First-principles data

compound  symmetry  functional  remark  ω_max(Γ) [cm⁻¹]
Sr2SnZrO6  I4/m  MACE-MPA-0 (machine-learned potential)  without LO-TO splitting  727
Al2Cu  P-3m1  PET-OMAD-S (machine-learned potential)  without LO-TO splitting  327